Calculated properties

GGA-PBEsol predicts that a neutral silicon-on-vanadium antisite (Si_V) in hexagonal VTaSi (space group P-62m) (27-atom host supercell) has a mean density of states in a window of roughly ±0.4 eV centred on EF of 0.747 states/eV per atom, a M_tot per cell of 0.000 μ_B and a maximum atom-resolved spin moment of 0.000 μ_B.

r²SCAN predicts that a neutral tin-on-silver antisite (Sn_Ag) in tetragonal Sn2Ag2La (space group I4/mmm) (25-atom host supercell) has a mean density of states in a window of roughly ±0.4 eV centred on EF of 0.358 states/eV per atom.

MS0 gives a neutral hafnium-on-antimony antisite (Hf_Sb) in hexagonal Hf2CSb (space group P63/mmc) (32-atom host supercell) a mean density of states in a window of roughly ±0.4 eV centred on EF of 0.513 states/eV per atom.

HSE gives monoclinic Al7Co2Fe2 (space group C2/m) a mean density of states in a window of roughly ±0.4 eV centred on EF of 0.160 states/eV per atom, a spin polarisation in the vicinity of the Fermi level of 14.17 % and a maximum atom-resolved spin moment of 2.443 μ_B.

r²SCAN gives a neutral vacancy on the lanthanum sublattice (V_La) (site 1 of 2) in tetragonal La8Sb5Te (space group I-4) (28-atom host supercell) a mean density of states in a window of roughly ±0.4 eV centred on EF of 0.879 states/eV per atom.

GGA-PBEsol gives monoclinic Pt2Mo (space group C2/m) a mean density of states in a window of roughly ±0.4 eV centred on EF of 0.580 states/eV per atom.

MGGAC predicts that magnesium on a lattice site (Mg_Au) in face-centered cubic Au (1-in-27 replacement) has a mean density of states in a window of roughly ±0.4 eV centred on EF of 0.299 states/eV per atom.

GGA-PBEsol predicts that a substitutional cadmium impurity at the gold site (Cd_Au) (next to 3 Au) in orthorhombic CuAu3La2 (space group Pmm2) (1-in-12 replacement) has a mean density of states in a window of roughly ±0.4 eV centred on EF of 0.698 states/eV per atom.

r2SCAN+D4+SOC predicts that trigonal Ga9Au11ZnSb9 (space group P31m) has a mean density of states in a window of roughly ±0.4 eV centred on EF of 0.349 states/eV per atom.

HSE gives a substitutional potassium impurity at the barium site (K_Ba) (next to 1 Cu and 3 Ga) in monoclinic Ga2CuBa8 (space group C2/m) (doped with 12.5% potassium) a mean density of states in a window of roughly ±0.4 eV centred on EF of 0.854 states/eV per atom.

HSE predicts that a substitutional nitrogen impurity at the oxygen site (N_O) (3-fold site) in rhombohedral Bi2RuNaO6 (space group R3) (1-in-18 replacement) has a mean density of states in a window of roughly ±0.4 eV centred on EF of 0.212 states/eV per atom.

GGA-PBEsol gives Pd12CuSn6 (space group R-3) a mean density of states in a window of roughly ±0.4 eV centred on EF of 0.365 states/eV per atom.

rev-vdW-DF2 gives a neutral vacancy on the selenium sublattice (V_Se) (site 2 of 5) in triclinic Sn2Hf3Se5Te5 (space group P1) (30-atom host supercell) a mean density of states in a window of roughly ±0.4 eV centred on EF of 0.253 states/eV per atom.

GGA-PBEsol gives RuIrCo2Zn12 (space group Fmm2) a mean density of states in a window of roughly ±0.4 eV centred on EF of 0.439 states/eV per atom.

r²SCAN gives a substitutional tin impurity at the germanium site (Sn_Ge) (4-fold site) in monoclinic PtCa2Ge2 (space group C2/m) (1-in-12 replacement) a mean density of states in a window of roughly ±0.4 eV centred on EF of 0.391 states/eV per atom.

HSE predicts that a neutral Pt vacancy in LaPtGaN (space group P4/nmm) (32-atom cell) has a mean density of states in a window of roughly ±0.4 eV centred on EF of 0.262 states/eV per atom.

GGA-PBEsol predicts that tetragonal InNi6V (space group P4/mmm) has a mean density of states in a window of roughly ±0.4 eV centred on EF of 0.663 states/eV per atom.

r2SCAN+SOC gives monoclinic PdCaAs2 (space group P21/m) a mean density of states in a window of roughly ±0.4 eV centred on EF of 0.331 states/eV per atom.

r2SCAN+SOC gives monoclinic Pd2Sc2Ge3 (space group P21/m) a mean density of states in a window of roughly ±0.4 eV centred on EF of 0.438 states/eV per atom.

OFR2 predicts that tetragonal Pd9Mg2Ca (space group P4/mmm) has a mean density of states in a window of roughly ±0.4 eV centred on EF of 0.824 states/eV per atom.

r2SCAN+SOC gives Sn substituting for Ta (next to 5 Si, 2 Ta and 8 V) in Ta3NbV6Si6 (space group Amm2) (1 in 6) a mean density of states in a window of roughly ±0.4 eV centred on EF of 0.687 states/eV per atom.

r2SCAN+SOC predicts that a substitutional selenium impurity at the sulfur site (Se_S) in trigonal AgTi3S6 (space group P-31c) (1-in-24 replacement) has a mean density of states in a window of roughly ±0.4 eV centred on EF of 0.461 states/eV per atom.

r²SCAN predicts that a substitutional arsenic impurity at the germanium site (As_Ge) in trigonal In3CoSc3Ge2 (space group P31m) (1-in-6 replacement) has a mean density of states in a window of roughly ±0.4 eV centred on EF of 0.485 states/eV per atom.

GGA-PBEsol predicts that a substitutional nickel impurity at the copper site (Ni_Cu) (site 3 of 9) in monoclinic Sn4Cu9AgPd2 (space group Pm) (1-in-18 replacement) has a mean density of states in a window of roughly ±0.4 eV centred on EF of 0.326 states/eV per atom.